Simulation summary

Compound; Space group; System; Method; Volume [Å³/atom]
RuB; P-6m2; -2% biaxial strain in the (10-10) plane; PET-OMAD-S (machine-learned potential); 9.7